crystal; method; remark; activation barrier relative to the adsorbed reactant [eV]
the reaction SiF3N(CH3)2* → N(CH3)2* + SiF3* on Si-terminated PtSi(011) (axes b < a < c); RPBE//rev-vdW-DF2; the reactant is unbound in this method, so this means little; 0.48